According to r2SCAN+rVV10, Cs2MnVS4 (space group Fddd, #70) has an atomic volume of 29.9 Å3/atom.
At the r2SCAN+rVV10 level, YPSe2S2 (space group P-1, #2) shows a calculated E_g (monolayer) of 2.37 eV.